Q: What does r2SCAN + spin-orbit coupling + Boltzmann transport with a constant mean free path give for hcp hafnium (P63/mmc) (structure optimized with r2SCAN) (remark: the same calculation in r2SCAN missed its lab check)?
A: The ordinary weak-field Hall coefficient at 295 K (negative if electron-like) (field along a) is -2.19 ×10⁻¹⁰ m³/C, the ordinary weak-field Hall coefficient at 295 K (negative if electron-like) (field along c) is 0.305 ×10⁻¹⁰ m³/C and the ordinary weak-field Hall coefficient at 295 K (negative if electron-like) (averaged over directions) is -1.36 ×10⁻¹⁰ m³/C.

Q: What does LAK on r2SCAN geometries give for an O atom (bonded to 2 In and 1 Ga at 1.83 to 2.25 Å) in amorphous oxide of In and Ga in the atomic ratio 1:1 (undefected host, quenched structure no. 3) (remark: such values missed their lab check; a learned potential made the glass)?
A: The quadrupole coupling C_Q of ¹⁷O is 4.17 MHz.

Q: What does r2SCAN with HSE06 band edges + a hydrogenic model with r2SCAN's band mass give for Cl_{C} in 3C-silicon carbide (F-43m)?
A: The transition level above valence band (+1/0) is 2.19 eV and the transition level below conduction band (+1/0) is 0.04 eV.

Q: What does ωB97M-V//ωB97X-D3(BJ) give for the gas-phase dissociation FeCpCl(CO)⁻ → FeCpCl⁻ + CO (remark: not checked against measurements; a ground state's spin is unsure)?
A: The dissociation energy at 0 K is 0.63 eV.

Task: estimate the ωB97X-D3(BJ) result for gaseous Ir(C5Me5)(C2H4)⁺ (doublet, cation of: (ethylene)(pentamethylcyclopentadienyl)iridium).
Answer: zero-point energy 7.569 eV

Q: What does rev-vdW-DF2 give for Ti(HF)(NH)F3 on the mixed nitrogen/titanium-terminated TiN (100) surface (remark: some starts fell apart, so it may be short-lived)?
A: The shortest bond from adsorbate Ti to surface N is 1.95 Å, the shortest bond from adsorbate Ti to surface Ti is 2.81 Å, the shortest bond from adsorbate F to surface Ti is 2.07 Å, the shortest bond from adsorbate N to surface Ti is 2.05 Å, the longest Ti-F bond length within the adsorbate is 2.24 Å and the F-H bond length within the adsorbate is 0.98 Å.

Task: estimate the ωB97M-V//r2SCAN+rVV10 result for adsorbed HBr on alpha-cristobalite SiO2(101), 4.9 single SiOH/nm² (molecular adsorption, coverage 0.61 nm⁻²) (remark: the same calculation in r2SCAN+rVV10 missed its lab check).
Answer: adsorption energy (negative if bound) -0.27 eV

Q: What does optB88-vdW//rev-vdW-DF2 give for the elementary step AlH3I* → AlH2I* + H* at the Al/Sc-terminated (111) surface of Al3Sc (remark: this method puts whole depositions too far uphill; a pose with a barely broken bond is lower)?
A: The reaction energy (each species adsorbed separately) is -0.78 eV.

Task: estimate the PBE0-D3(BJ)//ωB97X-D3(BJ) result for the gas-phase dissociation SiCl3(dmae) → SiCl3 + dmae (dmae: 2-dimethylaminoethoxo) (remark: not checked against measurements).
Answer: bond dissociation energy at 0 K 4.70 eV

Q: What does rev-vdW-DF2 give for CH3CO(ads) on Cu(111)?
A: The shortest bond from adsorbate C to surface Cu is 1.95 Å, the shortest bond from adsorbate O to surface Cu is 2.12 Å, the C-H bond length within the adsorbate is 1.10 Å, the C-C bond length within the adsorbate is 1.50 Å and the C-O bond length within the adsorbate is 1.24 Å.

Q: What does DFT-r2SCAN give for an In atom (bonded to 6 O; 2.92 Å from the defect) at interstitial H (charge -1; as a hydroxyl; nearest metals Zn at 2.5 Å, Zn at 2.6 Å, In at 2.6 Å, In at 2.8 Å and Ga at 2.9 Å) in a-InGaZnO4 (remark: such values missed their lab check, which had only other elements; a learned potential made the glass; metals trap two of the electrons, and in HSE06 such forms are almost never as stable as charge +1; includes a lasting rearrangement of the glass)?
A: The quadrupole coupling C_Q of ¹¹⁵In is 134 MHz and the field-gradient asymmetry η is 0.57.

Q: What does transition-state theory on r2SCAN+rVV10 give for the reaction [C5H7O2]* + Hf(MeCp)2Me2 → Me* + [C5H7O2]Hf(MeCp)2Me (Hf(MeCp)2Me2 = dimethylbis(methylcyclopentadienyl)hafnium) at a full inhibitor layer of acetylacetone (enol) (bound by Hacac + NH2* → C5H7O2* + NH3; 3.4 per nm²) on amorphous Si3N4 with surface densities of 4.3 NH2 and 4.3 NH per nm² (1.16 nm² surface unit cell, gas-phase pressure of 10 Pa) (remark: not checked against measurements; from a constrained structure, not a true saddle; its edge-sharing tetrahedra may be unusually reactive; one patch of a glass that a learned potential made; the final products' energy is unknown; the slab has a lower form; with estimated vibrations)?
A: The log10 of the net rate per site in s⁻¹, ignoring competing reactions (150 °C) is -46.2, the log10 of the net rate per site in s⁻¹, ignoring competing reactions (250 °C) is -38.0 and the log10 of the net rate per site in s⁻¹, ignoring competing reactions (350 °C) is -32.4.